## antipolar orthorhombic (Pbca) ZrO2 with Ge on 6.25% of cation sites and uncompensated O vacancies on 3.12% of O sites, no applied stress, one SQS realization with cell contents Zr30Ge2O62
r2SCAN meta-GGA results
remark: not checked against measurements
energy relative to the polar Pca21 phase: -0.6 meV per formula unit

## (Y, Nb) co-doped monoclinic ZrO2 (P21/c) with 3.12% Y and 3.12% Nb on the cation sites, no applied stress, one SQS realization with cell contents Zr30YNbO64
r2SCAN+rVV10 results
remark: not checked against measurements
energy relative to the polar Pca21 phase: -31.3 meV per formula unit